Calculations on Ni$_4$Mg$_2$As$_3$P (space group Amm2, orthorhombic) with PBEsol (remark: doubtful: the cell and its end members may not have kept one structure) yield an energy of mixing from MgNi2P2 and MgNi2As2 in the I4/mmm structure of -0.808 meV/atom.